alpha-quartz silicon(IV) oxide, vacant Si site paired with O-site S, charge -1, spin 1/2, about C1 symmetry, nucleus: O with 1 S at 1.63 Å and 1 Si at 1.65 Å, 1.63 Å from the atom with the most spin
functional: DD-PBE0 on HSE06 geometries
remark: this charge is never the stable one
isotropic ¹⁷O hyperfine constant A_iso: -5.03 MHz
axial component of the ¹⁷O hyperfine tensor, (A∥ − A_iso)/2: -12.5 MHz
CQ(¹⁷O): -10.3 MHz
spin-up minus spin-down electron count in the atom's Voronoi cell: 0.062 electrons

clean Rh(111) surface, intact adsorbed SiMe3(OH), coverage 1.01 per nm²
functional: r²SCAN on r²SCAN+rVV10 geometries
work function with the adsorbate present: 4.04 eV